Simulation summary

Q: What does r2SCAN+rVV10 give for C2 Ni5Ge3(001) on F-43m AlP(110)?
A: The shortest distance across the interface is 2.14 Å and the dipole-induced potential shift at the interface is -0.12 eV.

Q: What does DFT-HSE06 give for O in an interstitial site at the interface between PtSi(110) and the Si(111) substrate (1.3×10¹⁴ cm⁻²) (remark: another sort of site lies lower; a lone dopant may differ; an idealized interface; the same calculation in r2SCAN failed its lab check)?
A: The electron SBH is 0.48 eV and the p-type Schottky barrier height is 0.67 eV.

Q: What does r2SCAN+rVV10 give for the CoSi2(111)/Ir(111) interface?
A: The interfacial spacing d is 1.92 Å.

Q: What does r2SCAN+rVV10 give for TiN(001) on Li-ended LiAlO2(101) (γ-LiAlO2 structure)?
A: The interfacial spacing d is 1.91 Å.

Q: What does r2SCAN+rVV10 with HSE06 band edges give for a BAs(110)/HoAuSn(110) junction (remark: 4f levels left out)?
A: The valence-band edge of BAs above that of HoAuSn is -0.50 eV and the conduction-band edge of BAs above that of HoAuSn is 1.22 eV.

Task: estimate the DFT-r2SCAN result for Pd on InAs(001).
Answer: areal energy density of the interface -0.75 J m⁻²

Q: What does r2SCAN+rVV10 give for YPt3(100)/V2Se9(110)?
A: The shortest distance across the interface is 2.45 Å and the dipole-induced potential shift at the interface is 0.31 eV.

Task: estimate the r2SCAN with HSE06 band edges result for Eu/AlP(001) (remark: this method failed a lab check: a barrier's change between two contacts on one III–V crystal; this method failed a lab check: a barrier's change between two nitrides or other such compounds on Si or Ge).
Answer: barrier height ΦBn 0.30 eV and barrier height ΦBp 1.96 eV

Task: estimate the DFT-HSE06 result for substitutional Be on the Ge site at the GaAs/Ge(110) interface (1.46×10¹⁴ cm⁻²).
Answer: interfacial segregation energy (Ge bulk reference) -0.13 eV

Q: What does r2SCAN with HSE06 band edges give for NbB/diamond(100) (remark: this method failed its lab check)?
A: The barrier height ΦBn is 4.34 eV and the barrier height ΦBp is 0.96 eV.

Task: estimate the r2SCAN+rVV10 with HSE06 band edges result for monolayer ZrSSe stacked on monolayer WTeS.
Answer: conduction-band edge of ZrSSe above that of WTeS -0.541 eV

Task: estimate the DFT-HSE06 result for Ir_Ni at the NiSi(001)/Si(001) interface (1.12×10¹⁴ cm⁻²) (remark: the contact is strongly strained; an idealized interface; the same calculation in r2SCAN failed its lab check).
Answer: segregation energy E_seg from the NiSi interior -0.07 eV

Q: What does r2SCAN+rVV10 give for Ir2P(111)/HfSiO4(100) (remark: this method failed a lab check: work of separation)?
A: The work of separation is 1.12 J m⁻².

Task: estimate the r2SCAN+rVV10 result for Pd3Sn(110)/monoclinic Ga2O3(100).
Answer: shortest distance across the interface 2.26 Å and dipole-induced potential shift at the interface -0.13 eV

Task: estimate the r2SCAN+rVV10 with HSE06 band edges result for an AgI(100)/Te(10-10) junction.
Answer: valence-band edge of AgI above that of Te -0.29 eV and conduction-band edge of AgI above that of Te 1.57 eV

Task: estimate the r2SCAN+rVV10 result for Ho(0001)/SrSe(100).
Answer: shortest distance across the interface 3.08 Å and dipole-induced potential shift at the interface 1.19 eV